Simulation summary

r2SCAN, contact part predicts that rhombohedral BaCrFeO₈Rb₂ (R3m) has a contact contribution to the magnetic hyperfine field at the Fe site of 7.0 T.
r2SCAN, contact part gives orthorhombic CrFeO₈Rb₄ (Pmn2₁) a contact contribution to the magnetic hyperfine field at the Fe site of 7.0 T.
r2SCAN, contact part gives orthorhombic caesium ferrate (Pnma) a contact contribution to the magnetic hyperfine field at the Fe site of 6.9 T.
r2SCAN, contact part gives orthorhombic CsFeO₄ (Pnma) a contact contribution to the magnetic hyperfine field at the Fe site of 3.3 T.